Simulation summary

| crystal | symmetry | system | functional | remark | result |
|---|---|---|---|---|---|
| MgHfNiPd | Cmm2 | - | r2SCAN+rVV10 | - | density of states within about 0.4 eV of the Fermi energy 0.548 states/eV per atom; E_mix (ref. MgHfPd2 and MgHfNi2, both P4/mmm) 11.88 meV atom⁻¹ |
| AgCuAl4 | P4/mmm | - | HISS | - | density of states within about 0.4 eV of the Fermi energy 0.212 states/eV per atom; maximum zone-centre phonon frequency ω_max of the modelled cell 323.3 1/cm |
| Ba2Zn4BiP3 | C222 | - | r2SCAN+SOC | - | density of states within about 0.4 eV of the Fermi energy 0.308 states/eV per atom |
| Pt6SnPb5 | R32 | -0.75% biaxial strain in the (0001) plane | OFR2 | - | density of states within about 0.4 eV of the Fermi energy 0.441 states/eV per atom; ΔE vs. the undeformed cell 1.691 meV atom⁻¹; mean in-plane stress σ_∥ (positive = tensile) -1.587 GPa |
| Pt3Ag | C2/m | - | HSE06 | - | density of states within about 0.4 eV of the Fermi energy 0.724 states/eV per atom |
| Sm6Zn2CuAl3 | Cmmm | - | LDA | - | density of states within about 0.4 eV of the Fermi energy 4.377 states/eV per atom; spin polarization around the Fermi energy 85.71 %; largest on-site spin moment 5.627 Bohr magnetons |
| Zr3NbV4Ge4 | I4mm | - | SOGGA | - | density of states within about 0.4 eV of the Fermi energy 0.506 states/eV per atom |
| SrCaMg2 | C2/m | - | PBEsol | - | density of states within about 0.4 eV of the Fermi energy 0.857 states/eV per atom; maximum zone-centre phonon frequency ω_max of the modelled cell 188.2 1/cm |
| Y3LuZn2In2 | I4mm | - | rVV10 | - | density of states within about 0.4 eV of the Fermi energy 0.681 states/eV per atom |
| OI2 | I41/amd | - | LDA | doubtful | density of states within about 0.4 eV of the Fermi energy 0.702 states/eV per atom |
| LaZr2Ga2 | Fmmm | - | vdW-DF-C09 | - | density of states within about 0.4 eV of the Fermi energy 1.115 states/eV per atom |
| Sr2Mg2HfScPt4 | C222 | - | r2SCAN | - | density of states within about 0.4 eV of the Fermi energy 0.524 states/eV per atom; maximum zone-centre phonon frequency ω_max of the modelled cell 311.2 1/cm; E_mix (ref. SrMgScPt2 and SrMgHfPt2, both I-4m2) -7.142 meV atom⁻¹ |
| Ca6PdSb2Au3 | Immm | - | AM05 | - | density of states within about 0.4 eV of the Fermi energy 0.311 states/eV per atom |
| Sc2YN3 | Cmcm | cell parameters taken from Sc2InN3 | PBEsol | - | density of states within about 0.4 eV of the Fermi energy 0.051 states/eV per atom |
| Be2SnPbPAs3 | P1 | - | N12 | - | density of states within about 0.4 eV of the Fermi energy 0.054 states/eV per atom; E_mix (ref. Be2Sn2PAs3 and Be2Pb2PAs3, both C2) 1.718 meV atom⁻¹ |
| MgInZr8Ag2 | I4/mmm | - | r2SCAN-L | - | density of states within about 0.4 eV of the Fermi energy 0.879 states/eV per atom |
| TiMo5 | P-1 | - | PBEsol | - | density of states within about 0.4 eV of the Fermi energy 0.587 states/eV per atom |
| B20 PtAl | - | - | HSE06 | - | density of states within about 0.4 eV of the Fermi energy 0.178 states/eV per atom |
| CoIr2 | P-3m1 | - | PBEsol | - | density of states within about 0.4 eV of the Fermi energy 1.145 states/eV per atom; spin polarization around the Fermi energy -13.18 %; maximum zone-centre phonon frequency ω_max of the modelled cell 278.5 1/cm; largest on-site spin moment 1.468 Bohr magnetons |
| Nb8AsP7 | Cmm2 | under 3 GPa | PBEsol | - | density of states within about 0.4 eV of the Fermi energy 0.247 states/eV per atom |
| Co2NbSi2 | Fmmm | - | HISS | - | density of states within about 0.4 eV of the Fermi energy 0.287 states/eV per atom; maximum zone-centre phonon frequency ω_max of the modelled cell 572.8 1/cm |
| In2NSb | P3m1 | - | PBEsol+SOC | doubtful | density of states within about 0.4 eV of the Fermi energy 0.380 states/eV per atom |
| TaNbMo8 | Cmmm | - | vdW-DF3-opt1 | - | density of states within about 0.4 eV of the Fermi energy 0.541 states/eV per atom |
| WSTe | F-43m | - | PBEsol | - | density of states within about 0.4 eV of the Fermi energy 0.631 states/eV per atom |